First-principles data

According to WC, ordered Mg2Zn0.5Hg0.5As2 (P3m1) (under uniaxial strain of -4.5% in the [0001] direction) has a median photon energy of the optical transitions of 2.816 eV.
According to DFT-LDA, Cd3ZnSeTe3 (P3m1) has a median photon energy of the optical transitions of 4.072 eV.
According to DFT (r2SCAN), Cu2SO3 (P21/c) (+1.6% biaxial strain in the (010) plane) has a median photon energy of the optical transitions of 6.387 eV, a strain energy of 1.612 meV/atom and a mean in-plane stress σ∥ (positive = tensile) of 1.635 GPa.
According to DFT (r2SCAN), Sc4P2SbAsO16 (Immm) (uniaxially strained by +2.4% along [010], zero transverse strain) has a median photon energy of the optical transitions of 9.103 eV, a strain energy of 5.735 meV/atom and a stress along the uniaxial loading direction (positive for tension) of 7.615 GPa.
At the DFT (PBEsol) level, Al3BNP3 (Cm) (-1% biaxial strain in the (010) plane) shows a median photon energy of the optical transitions of 4.590 eV, a strain energy of 2.529 meV/atom and a mean in-plane stress σ∥ (positive = tensile) of -2.521 GPa.
According to DFT (PBEsol), Pb2HfSrO6 (F-43m) has a median photon energy of the optical transitions of 6.156 eV.
At the r2SCAN+rVV10 level, SnGe2Br6 (C2/m) shows a median photon energy of the optical transitions of 5.244 eV.
According to DFT (PBEsol), AgCr3O8 (C2/m) has a median photon energy of the optical transitions of 2.572 eV.